adsorbate-free Mo(110), surface Mo atom (bonded to 10 Mo, and to 3 C of the adsorbate; level with the adsorbate-free surface's top heavy atom) beside intact adsorbed RuCp2, adsorbed at a surface density of 0.89 × 10¹⁴ per cm² by r2SCAN+rVV10 (remark: partly dissociated, with a bond stretched by over 18%) -> shortest bond length Mo-Mo 2.68 Å, longest bond length Mo-Mo 3.15 Å, shortest bond length Mo-C (to the adsorbate) 2.14 Å, longest bond length Mo-C (to the adsorbate) 2.49 Å